Calculated properties

HSE06 predicts that Sc2GaSe2F5 (I-4m2) has a computed least direct gap of 2.41 eV.
r²SCAN gives RhSrP (P63/mmc) a volume of 21 Å³ per atom.